Calculated properties

Gd2Co7-type La2Ni7; r²SCAN; bulk resistivity times mean free path along the axis where the product is largest 36.3 ×10⁻¹⁶ Ω m²; spin polarization P of the electric current -2 %
Nb2Co2Al (space group P4/mbm); r²SCAN; bulk resistivity times mean free path along the axis where the product is largest 22.6 ×10⁻¹⁶ Ω m²
Y6FeSe2 (space group P-62m); r²SCAN; bulk resistivity times mean free path along the axis where the product is largest 79.0 ×10⁻¹⁶ Ω m²; spin polarization P of the electric current -20 %
Cu2AsO4 (space group I4_1/amd); r2SCAN+U; bulk resistivity times mean free path along the axis where the product is largest 486 ×10⁻¹⁶ Ω m²; spin polarization P of the electric current -100 %
Sc2Cu3 (space group Fdd2); r²SCAN; bulk resistivity times mean free path along the axis where the product is largest 18.2 ×10⁻¹⁶ Ω m²
Ca2Ir2Sn3 (space group C2/m); r²SCAN; bulk resistivity times mean free path along the axis where the product is largest 29.7 ×10⁻¹⁶ Ω m²
Mg2ZnIn3 (space group Cm); r²SCAN; bulk resistivity times mean free path along the axis where the product is largest 11.2 ×10⁻¹⁶ Ω m²
Ba4PtSBr2 (space group P2/m); r2SCAN+rVV10; bulk resistivity times mean free path along the axis where the product is largest 337 ×10⁻¹⁶ Ω m²; spin polarization P of the electric current 38 %
ScMnGa5 (space group P4/mmm); r²SCAN; bulk resistivity times mean free path along the axis where the product is largest 19.3 ×10⁻¹⁶ Ω m²
La5Rh2Sb (space group I4/mcm); r²SCAN; bulk resistivity times mean free path along the axis where the product is largest 51.4 ×10⁻¹⁶ Ω m²; spin polarization P of the electric current -10 %
Sr2BiIrO6 (space group P2_1/c); r²SCAN; bulk resistivity times mean free path along the axis where the product is largest 72.1 ×10⁻¹⁶ Ω m²
BaY2Ni4Ga2 (space group C2/m); r²SCAN; bulk resistivity times mean free path along the axis where the product is largest 29.2 ×10⁻¹⁶ Ω m²
Sr2Co2Si2C (space group C2/m); r²SCAN; bulk resistivity times mean free path along the axis where the product is largest 54.2 ×10⁻¹⁶ Ω m²
LaPdSnGe (space group Cmcm); r²SCAN; bulk resistivity times mean free path along the axis where the product is largest 43.1 ×10⁻¹⁶ Ω m²
La4CuAl3 (space group P4/mmm); r²SCAN; bulk resistivity times mean free path along the axis where the product is largest 23.2 ×10⁻¹⁶ Ω m²
Ni7GaAs2Te2 (space group I4/mmm); r²SCAN; bulk resistivity times mean free path along the axis where the product is largest 87.0 ×10⁻¹⁶ Ω m²
Ti4SnTe8 (space group R-3m); r2SCAN+rVV10; bulk resistivity times mean free path along the axis where the product is largest 218 ×10⁻¹⁶ Ω m²; spin polarization P of the electric current 27 %
Ni5Ir4Si4 (space group I4/m); r²SCAN; bulk resistivity times mean free path along the axis where the product is largest 13.8 ×10⁻¹⁶ Ω m²
SrAgAu2Ga (space group I-4m2); r²SCAN; bulk resistivity times mean free path along the axis where the product is largest 22.5 ×10⁻¹⁶ Ω m²
FeCoP (space group P-62m); r²SCAN; bulk resistivity times mean free path along the axis where the product is largest 78.6 ×10⁻¹⁶ Ω m²; spin polarization P of the electric current 34 %
Li2Mg6Pd (space group P-3m1); r²SCAN; bulk resistivity times mean free path along the axis where the product is largest 15.5 ×10⁻¹⁶ Ω m²
BaLaGa (space group P4/nmm); r²SCAN; bulk resistivity times mean free path along the axis where the product is largest 190 ×10⁻¹⁶ Ω m²
YPdPtIn (space group P-6m2); r²SCAN; bulk resistivity times mean free path along the axis where the product is largest 20.6 ×10⁻¹⁶ Ω m²
Co3NiPt4 (space group I4/mmm); r²SCAN; bulk resistivity times mean free path along the axis where the product is largest 11.0 ×10⁻¹⁶ Ω m²; spin polarization P of the electric current 45 %
Tb3FeB7 (space group Cmcm); r²SCAN; bulk resistivity times mean free path along the axis where the product is largest 54.7 ×10⁻¹⁶ Ω m²; spin polarization P of the electric current -3 %
Ti6Ge5 (space group Ibam); r²SCAN; bulk resistivity times mean free path along the axis where the product is largest 42.4 ×10⁻¹⁶ Ω m²
Hf6CrSi2 (space group P-62m); r²SCAN; bulk resistivity times mean free path along the axis where the product is largest 36.4 ×10⁻¹⁶ Ω m²
Ba2Ni2Ga (space group C2/c); r²SCAN; bulk resistivity times mean free path along the axis where the product is largest 59.3 ×10⁻¹⁶ Ω m²
SrIrGa (space group P4/nmm); r²SCAN; bulk resistivity times mean free path along the axis where the product is largest 455 ×10⁻¹⁶ Ω m²
PrMn2Ge2 (space group I4/mmm); r²SCAN; bulk resistivity times mean free path along the axis where the product is largest 42.0 ×10⁻¹⁶ Ω m²
Zr3FeCo8 (space group R3m); r²SCAN; bulk resistivity times mean free path along the axis where the product is largest 21.8 ×10⁻¹⁶ Ω m²; spin polarization P of the electric current 42 %
Cu2AuGa (space group P4/mmm); r²SCAN; bulk resistivity times mean free path along the axis where the product is largest 8.57 ×10⁻¹⁶ Ω m²